Q: What does HISS give for a regular Hf atom (as a self-trapping site) near the interface of amorphous HfO2 on amorphous SiO2 (at a depth of 1.7 Å in amorphous HfO<sub>2</sub> from interface 1, 6-fold coordinated by O) (remark: one site in one model; shallow levels aren't counted)?
A: The stable charge state at the VBM of amorphous HfO<sub>2</sub> is 0.00 e and the charge state of lowest formation energy at the conduction band minimum of amorphous HfO<sub>2</sub> is -2 e.